Calculations on a heterobilayer of antiparallel GaSe-type AlS stacked on PtS2 in the AbC AccA configuration (sites labeled bottom to top, uppercase for anions and lowercase for cations, strained to the same lattice parameter) with HSE06 on r²SCAN+rVV10 geometries (remark: not checked against measurements) yield a computed bandgap of 2.29 eV.

Calculations on Pca2₁ Hf0.5Zr0.5O2 with 6.25% Ag on cation sites, compensated by vacancies on 4.69% of O sites (stress-free, single Hf15Zr15Ag2O61 special quasirandom structure, collective polarization reversal through the nonpolar tetragonal intermediate) with HSE06 on r²SCAN+rVV10 geometries (remark: the tetragonal structure is distorted) yield a computed bandgap (at the transition state) of 4.15 eV.

Calculations on Li+Y co-substituted rocksalt ZnO (cation-site fractions: 4.17% Li, 4.17% Y) (unstressed, disorder represented by a single Zn44Li2Y2O48 quasirandom cell) with HSE06 on r²SCAN+rVV10 geometries (remark: this method missed its lab check) yield a computed bandgap (counting any defect levels) of 2.97 eV.

Calculations on tetragonal P42/nmc Hf0.5Zr0.5O2 with Y substituting 3.12% of the cation sites and H substituting 1.56% of the anion sites (unstressed, disorder represented by a single Zr16Hf15YO63H quasirandom cell) with HSE06 on r²SCAN+rVV10 geometries (remark: not checked against measurements) yield a computed bandgap (counting any defect levels) of 5.71 eV.

With LDA, we obtain for the 8-formula-unit perovskite SrZrO3 cell containing 1 Al and 1 Nb in place of Zr atoms (energetically most favorable arrangement found, stress-free cell (P-1)) (remark: not checked against measurements) a computed bandgap of 2.94 eV.

Calculations on perovskite-type SrHfO3 in which indium replaces 1 of the hafnium atoms and fluorine replaces 1 of the oxygen atoms in 8 formula units (lowest-energy configuration found, zero stress, space group P1) with LDA (remark: not checked against measurements) yield a computed bandgap of 3.94 eV.

Calculations on perovskite-type BaTiO3 in which lanthanum replaces 1 of the barium atoms and aluminum replaces 1 of the titanium atoms in 8 formula units (stress-free R3m structure, one SQS configuration) with DD-PBE0 on r²SCAN+rVV10 geometries (remark: not checked against measurements) yield a computed bandgap of 3.59 eV.

With HSE06 on r²SCAN+rVV10 geometries, we obtain for Ca-doped polar orthorhombic (Pca2_1) HfO2 with Ca on 3.12% of cation sites, compensating vacancies on 1.56% and uncompensated vacancies on 3.12% of the O sites (unstressed, disorder represented by a single Hf31CaO61 quasirandom cell) (remark: not checked against measurements) a computed bandgap (counting any defect levels) of 2.30 eV.

Calculations on Y/Nb co-substituted Pca2₁ HfO2 (Y on 6.25% of cation sites, Nb on 6.25% of cation sites) ((001) film, equibiaxial strain -2%, one SQS realization, cell contents Hf28Y2Nb2O64) with r2SCAN (remark: not checked against measurements) yield a computed bandgap (counting any defect levels) of 3.57 eV.

With HSE06, we obtain for w-AlN with 2.08% As on the anion sublattice (supercell of Al48N47As, σij = 0 for all components) (remark: this method missed its lab check) a computed bandgap (counting any defect levels) of 4.37 eV.

With LDA, we obtain for tetragonal (P42/nmc) Hf0.5Zr0.5O2 doped with Mg on 3.12% of the cation sites, with compensating vacancies on 1.56% and uncompensated vacancies on 1.56% of the O sites (unstressed, disorder represented by a single Zr16Hf15MgO62 quasirandom cell) (remark: not checked against measurements) a computed bandgap (counting any defect levels) of 1.21 eV.

Calculations on a (001)-oriented SrTiO3/SrHfO3 perovskite superlattice (2 and 2 cation planes in turn, stress-free, space group Pmc21) with DD-PBE0 on r²SCAN+rVV10 geometries (remark: not checked against measurements) yield a computed bandgap of 4.48 eV.

With HSE06, we obtain for tetragonal P42/nmc Hf0.5Zr0.5O2 with Y substituting 6.25% of the cation sites and H substituting 3.12% of the anion sites (unstressed, disorder represented by a single Hf15Zr15Y2O62H2 quasirandom cell) (remark: not checked against measurements) a computed bandgap (counting any defect levels) of 5.51 eV.

Calculations on polar orthorhombic (Pca21) Hf0.5Zr0.5O2 with Ba on 3.12% of the cation sites and compensating vacancies on 1.56% of the O sites ((001) film at -3% biaxial strain, one quasi-random Zr16Hf15BaO63 cell, uniform polarization reversal with the polar and spacer layers swapping roles) with HSE06 on r²SCAN+rVV10 geometries yield a computed bandgap (at the transition state) of 5.35 eV.

With r2SCAN, we obtain for antipolar orthorhombic (Pbca) HfO2 with La on 6.25% of the cation sites and compensating vacancies on 1.56% of the O sites (clamped to the polar phase's (001) plane at +2% biaxial strain, in its own lowest orientation, one quasi-random Hf30La2O63 cell) (remark: not checked against measurements) a computed bandgap (counting any defect levels) of 4.61 eV.

Calculations on layered h-AlN (constrained flat) doped with 2.08 cat.% Ca and with O on 2.08% of the anion sites (unstressed, disorder represented by a single Al47CaN47O quasirandom cell) with LDA (remark: the same calculation in HSE06 missed its lab check) yield a computed bandgap (counting any defect levels) of 3.45 eV.

Calculations on held-flat layered hexagonal Al0.75Sc0.25N with 6.25% O substituting on the anion sublattice and 2.08% charge-compensating vacancies on the cation sublattice (pinned to the wurtzite polymorph's (0001) surface mesh, biaxial in-plane strain of 0%, cation disorder from a single Al35Sc12N45O3 SQS) with HSE06 on r²SCAN+rVV10 geometries (remark: this method missed its lab check) yield a computed bandgap (counting any defect levels) of 3.08 eV.

Calculations on the antipolar Pbca phase of HfO2 with Mg substituted on 6.25% of the cation sites and 3.12% of the O sites vacant for charge compensation (film constrained in plane to the (111) net of the polar phase, biaxially strained by +2%, own lowest-energy orientation, alloy modeled by one Hf30Mg2O62 SQS) with PBEsol (remark: not checked against measurements) yield a computed bandgap (counting any defect levels) of 3.91 eV.

With HSE06 on r²SCAN+rVV10 geometries, we obtain for Pca2₁ Hf0.25Zr0.75O2 with 12.5% Sc on cation sites, compensated by vacancies on 3.12% of O sites (fully relaxed, one Zr21Hf7Sc4O62 SQS, uniform shift-across (SA) switching path through Pbcm, O passing through the cation planes) a computed bandgap (at the transition state) of 4.57 eV.

With HSE06 on r²SCAN+rVV10 geometries, we obtain for polar orthorhombic (Pca21) HfO2 with La on 6.25% of the cation sites and Nb on 6.25% of the cation sites ((001) film at 0% biaxial strain, one quasi-random Hf28La2Nb2O64 cell, uniform polarization reversal with oxygen crossing the cation planes, through Pbcm) a computed bandgap (at the transition state) of 4.65 eV.

With HSE06 on r²SCAN+rVV10 geometries, we obtain for polar orthorhombic (Pca21) HfO2 with S on 3.12% of the anion sites (stress-free conditions, Hf32O62S2 computational cell, concerted polarization reversal of the whole cell via the tetragonal state) (remark: the tetragonal structure is distorted) a computed bandgap (at the transition state) of 3.83 eV.

With PBEsol, we obtain for Sr/Ti co-doped zinc-blende AlN (16.7% Sr and 16.7% Ti, as fractions of cation sites) (unstressed, disorder represented by a single Al32Sr8Ti8N48 quasirandom cell) (remark: the same calculation in HSE06 missed its lab check) a computed bandgap (counting any defect levels) of 1.53 eV.

Calculations on (Ga, Li)-codoped rock-salt MgO (1 Ga and 1 Li replacing Mg, 16 formula units) (energetically most favorable arrangement found, stress-free cell (I4/mmm)) with DD-PBE0 on r²SCAN+rVV10 geometries (remark: not checked against measurements) yield a computed bandgap of 7.78 eV.

Calculations on layered hexagonal phase of GaN containing magnesium at 16.7% and tin at 16.7% of the cation sites, constrained to stay flat (unstressed, disorder represented by a single Ga32Mg8Sn8N48 quasirandom cell) with PBEsol (remark: the same calculation in HSE06 missed its lab check) yield a computed bandgap (counting any defect levels) of 0.54 eV.